Q: What does LDA give for monoclinic Mg3Al2Cd2 (Cm)?
A: The mean bond length at the Al site for 12-fold coordination is 3.004 angstrom and the mean bond length at the Cd site for 12-fold coordination is 3.010 angstrom.